transition-state theory on ωB97M-V//r2SCAN+rVV10 predicts that the ligand transfer F* + GeCl4 → Cl* + GeFCl3, which hands Cl to a top Si atom (originally bonded to 3 O and 1 F) on crystalline SiO$_{2}$ in the α-cristobalite form, (101) face, with 4.9 F atoms/nm² (1.63 nm² supercell) (remark: r2SCAN+rVV10 missed its lab check on barriers) has a log10 of the rate of crossing the barrier in s⁻¹ (from the gas at 1 Torr, per free site, 150 °C) of -20.5, a log10 of the rate of crossing the barrier in s⁻¹ (from the gas at 1 Torr, per free site, 250 °C) of -16.5, a log10 of the rate of crossing the barrier in s⁻¹ (from the gas at 1 Torr, per free site, 350 °C) of -13.7, a log10 of the rate constant of crossing the barrier in s⁻¹ (from the adsorbed state, 150 °C) of -13.6, a log10 of the rate constant of crossing the barrier in s⁻¹ (from the adsorbed state, 250 °C) of -8.8 and a log10 of the rate constant of crossing the barrier in s⁻¹ (from the adsorbed state, 350 °C) of -5.5.

transition-state theory on RPBE//r2SCAN+rVV10 gives the reaction SiH2Cl2(g) → SiH2Cl* + Cl* (dissociative adsorption; the two halves go to the two atoms of one dimer) at whichever two nearby dimer atoms give the lowest path (bare Si and bare Si) on clean strained Si(001)-(2×1), ε$_{∥}$ = +1.5% (2.44 nm² supercell) (remark: r2SCAN+rVV10 missed its lab check on barriers; a barrierless path may exist) a log10 of the rate of crossing the barrier in s⁻¹ (from the gas at 1 Torr, per free site, 400 °C) of -1.7, a log10 of the rate of crossing the barrier in s⁻¹ (from the gas at 1 Torr, per free site, 600 °C) of -1.0, a log10 of the rate of crossing the barrier in s⁻¹ (from the gas at 1 Torr, per free site, 800 °C) of -0.5 and a log10 of the rate of crossing the barrier in s⁻¹ (from the gas at 1 Torr, per free site, 1000 °C) of -0.1.